crystal; system; theory; remark; Fermi level position above the Al0.25Ga0.75N VBM where the stable charge state changes between 0 and -1 [eV]
Ga vacancy with added 2 H near the interface of Si3N4 on the polar faces of Al0.25Ga0.75N; 3.2 Å into the Al0.25Ga0.75N from interface 1, the metal face, (0001), of Al0.25Ga0.75N against Si3N4; TASK; "one site in one model; the same calculation in HSE06 missed its lab check"; 1.00